Crystal  Symmetry  Case  Theory  Remark  Result
HgIn2S4  I-4  -  AM05  -  hole effective mass (harmonic mean over directions) 0.384 m_e
Ga<sub>3</sub>In<sub>3</sub>N<sub>4</sub>As<sub>2</sub>  P3m1  -  PBEsol  doubtful: it includes the strain energy of another functional's geometry  formation energy per atom -0.03 eV per atom
ZnMg<sub>3</sub>S<sub>3</sub>Se  Pmm2  biaxially strained by -3% in the (001) plane  PBEsol  without LO-TO splitting  highest phonon wavenumber at q = 0 (without LO–TO splitting) 363 1/cm
ThCr2Si2-type Co<sub>2</sub>BaAs<sub>2</sub>  I4/mmm  collinear AFM, moments changing sign from one (100) plane to the next  PBE  -  net magnetization 0.00 μB per atom